First-principles data

GaMgBaNaSe₄ in I4̄ by DFT (r2SCAN) => cell volume per atom 27.5 Å³/atom
RuOsSi3 in Pbcn by DFT (r2SCAN) => cell volume per atom 13.9 Å³/atom
Ba₄Ti₄CN₂F₂₂ in P1̄ by r²SCANh => cell volume per atom 14.3 Å³/atom
Mn-Fe-Pt compound Mn₃FePt₆ in Cm by DFT (r2SCAN) => cell volume per atom 14.7 Å³/atom
sodium copper titanium selenide Na₂Cu₂TiSe₄ in P4₂/mcm by r²SCAN+rVV10 => cell volume per atom 22.0 Å³/atom
Bi₂As₂O₅S in P1̄ by r²SCAN+D4 => cell volume per atom 17.0 Å³/atom
Ni-Rh-Ir compound Ni₂RhIr₂ in C2/m by DFT (r2SCAN) => cell volume per atom 12.7 Å³/atom
Dy₂GeSe in C2/c by DFT (r2SCAN) => cell volume per atom 24.7 Å³/atom
potassium calcium nickel oxide K₅CaNi₆O₁₂ in P1 by r²SCAN+U => cell volume per atom 14.5 Å³/atom
barium hafnium telluride BaHfTe₃ in Pnma by r²SCANh => cell volume per atom 34.1 Å³/atom
Al₂ZnGeN₄ in P4̄2m by DFT (r2SCAN) => cell volume per atom 10.8 Å³/atom
lithium barium carbide LiBaC₁₂ in P6/mmm by DFT (r2SCAN) => cell volume per atom 10.4 Å³/atom